Computed values

Task: estimate the RPBE result for regular network Hf-O bond near the interface of a-InGa$_3$Zn$_2$O$_8$ with an a-HfO$_2$ overlayer (1.7 Å into the amorphous HfO2 from interface 1, total charge 0, reaction: Hf-O + H2 → Hf-H + H-O) (remark: one path at one site in one model; not checked against measurements).
Answer: forward energy barrier 1.28 eV, reverse activation energy 0.68 eV and reaction energy 0.60 eV

Q: What does RPBE give for a trivalent silicon defect (neighbors: 2 Ge + 1 O) near the interface of Si-lattice-matched strained Si$_{0.75}$Ge$_{0.25}$(001) with a HfO$_2$-on-SiO$_2$ dielectric (0.4 Å into the Si0.75Ge0.25 from interface 4, the lower (001) face of Si0.75Ge0.25 against SiO2, total charge 0, reaction: Si-H → bare Si + H in a nearby bond) (remark: one path at one site in one model; the bonds that change differ from those named; the same calculation in HSE06 missed its lab check)?
A: The forward energy barrier is 2.58 eV, the reverse activation energy is 1.07 eV and the reaction energy is 1.51 eV.

Task: estimate the hybrid DFT (HSE06) result for a Si dangling bond (backed by three Si, a model of the Pb1 centre) near the interface of (001) silicon with a SiO$_2$ overlayer (0.6 Å into the Si from interface 2, total charge 0, reaction: Si-H + NH3 → Si-NH2 + H2) (remark: one path at one site in one model; an end point may not be fully relaxed; more than one step, with one saddle converged; the path dips below its start; not checked against measurements).
Answer: forward energy barrier 0.79 eV

Task: estimate the RPBE result for Ge dangling bond back-bonded to two Ge and one O near the GeO$_2$/Ge(001) interface (0.9 Å into the Ge from interface 1, total charge 0, reaction: Ge-H + HF → Ge-F + H2) (remark: one path at one site in one model; not checked against measurements).
Answer: forward energy barrier 1.35 eV, reverse activation energy 1.43 eV and reaction energy -0.08 eV

Task: estimate the DFT (r2SCAN) result for O-vacancy defect near the interface of an amorphous HfO$_2$ film on amorphous InGaZnO$_4$ (6.7 Å into the amorphous InGaZnO4 from interface 2, total charge 0, reaction: the O vacancy + H2 → 2 H on its cations) (remark: one path at one site in one model; may include a change elsewhere in the stack; the reactants have a lower arrangement; not checked against measurements).
Answer: forward energy barrier 0.75 eV

Task: estimate the RPBE result for regular network Hf-O bond near the interface of a-In$_2$O$_3$ with an a-HfO$_2$ overlayer (2.0 Å into the amorphous HfO2 from interface 1, total charge 0, reaction: Hf-O + H2 → Hf-H + H-O) (remark: one path at one site in one model; may include a change elsewhere in the stack; not checked against measurements).
Answer: forward energy barrier 0.92 eV, reverse activation energy 0.52 eV and reaction energy 0.41 eV

Task: estimate the r2SCAN+rVV10 result for near-interface trivalent silicon (two N back bonds, one O back bond), Si$_4$O$_5$N$_2$ on Si(001) (1.9 Å into the amorphous Si4O5N2 from interface 1, total charge 0, reaction: Si• + H2O → Si-OH + H) (remark: one path at one site in one model; an end point may not be fully relaxed; more than one step, with one saddle converged; the path dips below its start; not checked against measurements).
Answer: forward energy barrier 0.53 eV

Q: What does DFT (r2SCAN) give for an O vacancy near the interface of SiO2 on 4H-SiC(11-20) (0.0 Å into the amorphous SiO2 from interface 1, total charge 0, reaction: Si-Si + H2O → Si-OH + H-Si) (remark: one path at one site in one model; an end point may not be fully relaxed; may include a change elsewhere in the stack; not checked against measurements)?
A: The forward energy barrier is 1.32 eV, the reverse activation energy is 1.70 eV and the reaction energy is -0.38 eV.

Q: What does HISS give for an O vacancy near the interface of SiO$_2$ on Si$_{0.5}$Ge$_{0.5}$(001) strained to Si (0.9 Å into the Si0.5Ge0.5 from interface 1, total charge 0, reaction: Si-Si + H2 → Si-H + H-Si) (remark: one path at one site in one model; the reactants have a lower arrangement; not checked against measurements)?
A: The forward energy barrier is 1.55 eV and the reaction energy is -0.79 eV.

Q: What does HISS give for a Si dangling bond (backed by three Si, a centre of the Pb family) near the interface of SiO$_2$ on biaxially strained Si$_{0.75}$Ge$_{0.25}$(110) (in-plane lattice constant of Si) (0.9 Å into the Si0.75Ge0.25 from interface 1, total charge +1, reaction: Si-H + H on an anion → bare Si + H2) (remark: one path at one site in one model; the same calculation in HSE06 missed its lab check)?
A: The forward energy barrier is 0.93 eV, the reverse activation energy is 0.44 eV and the reaction energy is 0.49 eV.

Task: estimate the DFT (r2SCAN) result for Si dangling bond back-bonded to two Si and one O near the Al$_2$O$_3$/Si(001) interface (0.6 Å into the Si from interface 1, the upper (001) face of Si against Al2O3, total charge +1, reaction: Si-H + H on an anion → bare Si + H2) (remark: one path at one site in one model; the same calculation in HSE06 missed its lab check).
Answer: forward energy barrier 1.09 eV, reverse activation energy 0.06 eV and reaction energy 1.03 eV

Q: What does DFT (r2SCAN) give for a dangling bond of Si3≡Si• type near the Si(001)/HfSiO$_4$ interface (0.5 Å into the Si from interface 2, the lower (001) face of Si against HfSiO4, total charge +1, reaction: Si-H + H on an anion → bare Si + H2) (remark: one path at one site in one model; the H2 is bound to the site; the reactants have a lower arrangement; the same calculation in HSE06 missed its lab check)?
A: The forward energy barrier is 1.08 eV.

Q: What does HISS give for a gallium dangling bond back-bonded to three nitrogen atoms near the interface of SiO$_2$ on polar GaN faces (0.7 Å into the GaN from interface 1, the Ga face, (0001), of GaN against SiO2, total charge +1, reaction: Ga-H + H on an anion → bare Ga + H2) (remark: one path at one site in one model; an end point may not be fully relaxed; not checked against measurements)?
A: The forward energy barrier is 0.64 eV.

Task: estimate the LC-ωPBE result for a dangling bond on an As atom bonded to two Ga and one Al, close to the interface of As-terminated GaAs(001) with Al$_2$O$_3$ (1.0 Å into the GaAs from interface 2, the lower As-terminated (001) face of GaAs against Al2O3, total charge 0, reaction: As• + H2 → As-H + H) (remark: one path at one site in one model; the released atom ends up bonded, not free; not checked against measurements).
Answer: forward energy barrier 0.81 eV

Task: estimate the hybrid DFT (HSE06) result for oxygen vacancy near the HfO$_2$/Si(001) interface (1.1 Å into the amorphous HfO2 from interface 1, the upper (001) face of Si against HfO2, total charge +1, reaction: H in the O vacancy → the vacancy + H on a nearby anion) (remark: one path at one site in one model; not checked against measurements).
Answer: forward energy barrier 1.51 eV

Q: What does r2SCAN+rVV10 give for a near-interface O dangling bond back-bonded to three Hf for amorphous HfO$_2$ on monolayer WS$_2$ (1.4 Å into the amorphous HfO2 from interface 2, total charge 0, reaction: O-H + H′2 → O-H′ + HH′) (remark: one path at one site in one model; more than one step, with one saddle converged; not checked against measurements)?
A: The forward energy barrier is 1.00 eV and the reverse activation energy is 1.00 eV.

Q: What does hybrid DFT (HSE06) give for an N dangling bond bonded to two Si and one Ga, close to the interface of Si$_3$N$_4$ on polar Al$_{0.25}$Ga$_{0.75}$N faces (1.4 Å into the amorphous Si3N4 from interface 1, the metal face, (0001), of Al0.25Ga0.75N against Si3N4, total charge +1, reaction: N-H + H on an anion → bare N + H2) (remark: one path at one site in one model; a lower spin state wasn't relaxed; not checked against measurements)?
A: The forward energy barrier is 5.21 eV, the reverse activation energy is 0.22 eV and the reaction energy is 4.99 eV.

Q: What does r2SCAN+rVV10 give for O vacancy near the amorphous SiO$_2$/amorphous InGaZnO$_4$ interface (model 2) (1.8 Å into the amorphous SiO2 from interface 1, total charge 0, reaction: Si-Si + HF → Si-F + H-Si) (remark: one path at one site in one model; may include a change elsewhere in the stack; the reactants have a lower arrangement; not checked against measurements)?
A: The forward energy barrier is 0.97 eV and the reaction energy is -2.87 eV.

Task: estimate the hybrid DFT (HSE06) result for a Ga dangling bond (back-bonds to two As and one O) near Al$_2$O$_3$ on In$_{0.5}$Ga$_{0.5}$As(001) with a cation-terminated surface (0.5 Å into the In0.5Ga0.5As from interface 2, the lower cation-terminated (001) face of In0.5Ga0.5As against Al2O3, total charge 0, reaction: Ga-H → bare Ga + H in a nearby bond) (remark: one path at one site in one model; the bonds that change differ from those named; not checked against measurements).
Answer: forward energy barrier 1.17 eV

Task: estimate the r2SCAN+rVV10 result for a near-interface O dangling bond back-bonded to three Hf for amorphous HfO$_2$ on monolayer MoS$_2$ (1.8 Å into the amorphous HfO2 from interface 1, total charge 0, reaction: O-H + H′2 → O-H′ + HH′) (remark: one path at one site in one model; not checked against measurements).
Answer: forward energy barrier 0.93 eV, reverse activation energy 0.86 eV and reaction energy 0.06 eV

Task: estimate the r2SCAN+rVV10 result for an O vacancy near the interface of monoclinic HfO2(001) on amorphous SiO2 (6.0 Å into the amorphous SiO2 from interface 1, total charge 0, reaction: Si-Si + H2 → Si-H + H-Si) (remark: one path at one site in one model; an end point may not be fully relaxed; the path dips below its start; the reactants have a lower arrangement; not checked against measurements).
Answer: forward energy barrier 2.40 eV and reaction energy -0.11 eV

Task: estimate the DFT (r2SCAN) result for O-vacancy defect near the interface of an amorphous HfO$_2$ film on amorphous InGaZn$_4$O$_7$ (6.7 Å into the amorphous InGaZn4O7 from interface 1, total charge 0, reaction: the O vacancy + H2 → 2 H on its cations) (remark: one path at one site in one model; not checked against measurements).
Answer: forward energy barrier 1.48 eV, reverse activation energy 0.70 eV and reaction energy 0.78 eV

Q: What does HISS give for a regular O atom near the interface of amorphous Al2O3 on ZnO(11-20) (3.5 Å into the amorphous Al2O3 from interface 2, total charge +1, reaction: O-H → H on another O, sought towards the channel's middle) (remark: one path at one site in one model; the bonds that change differ from those named; not checked against measurements)?
A: The forward energy barrier is 0.40 eV, the reverse activation energy is 1.20 eV and the reaction energy is -0.79 eV.

Q: What does RPBE give for an N dangling bond (backed by two Si) near the interface of Si3N4 on Si(001) (1.6 Å into the amorphous Si3N4 from interface 1, total charge 0, reaction: N-H → bare N + H on a nearby anion) (remark: one path at one site in one model; not checked against measurements)?
A: The forward energy barrier is 1.17 eV, the reverse activation energy is 0.21 eV and the reaction energy is 0.96 eV.